First-principles data

PdCaP2O6 [R3] / DFT-PBEsol / density: 3.352 g/cm³ / ⟨dNN⟩: 1.655 Å / lattice constant a: 5.701 Å / mean P-site bond distance (CN = 6): 2.288 Å
ZrS3 [P21/m], +2% uniaxial strain along [100], other dimensions held / r²SCAN+D3(BJ) (remark: without LO-TO splitting) / highest-frequency Γ mode without LO–TO splitting: 542 1/cm; vs observed: unstrained ZrS3 (P21/m): highest zone-centre phonon 530 cm⁻¹ (298 K, Ag mode, Raman)
ZnMgO2 [R3m], -1% biaxial strain parallel to (0001) / DFT-PBEsol / E_strain: 2.272 meV/atom / ⟨σ∥⟩ (tension positive): -2.557 GPa
Al5As4Sb [I-4], uniaxial strain ∥ [001]: +1.6% / WC / theoretical bandgap energy: 1.19 eV
Ge7Si3 [Imm2] / AM05+SOC / theoretical bandgap energy: 0.29 eV
Cu2SO [Fmmm] / r²SCAN+D4 (remark: doubtful: the cell and its end members may not have kept one structure) / mixing energy relative to CuO and CuS in the P42/mmc structure: 104.1 meV/atom
B2 MnNi [Pm-3m], uniaxial strain ∥ [110]: -0.8% / DFT-PBEsol / electronic density of states near the Fermi level (within about 0.2 eV): 0.778 states/eV per atom / average band velocity magnitude at EF: 3.265 10⁵ m/s / degree of spin polarisation around EF: -63.43 % / maximum spin magnetic moment on a single atom: 3.422 μB / E_strain: -0.113 meV/atom / uniaxial normal stress (compression negative): -0.415 GPa
Hf3InB [Pm-3m] / PET-MAD-S 1.6 (machine-learned potential) / bulk modulus: 126 GPa
AlInS2 [Cc], with the lattice vectors of InAlSe2 / DFT-HSE06 / theoretical bandgap energy: 2.21 eV
CsIrS2 [R-3m] / SevenNet-l3i5 (machine-learned potential) / bulk modulus: 77 GPa
GaInLa [P3m1] / DFT-PBEsol / softest optical mode frequency at q = 0 (negative if unstable): 65.87 1/cm
Hf2YN3 [P-3m1] / MACE-MPA-0 (machine-learned potential) / ΔEf: -1.82 eV/atom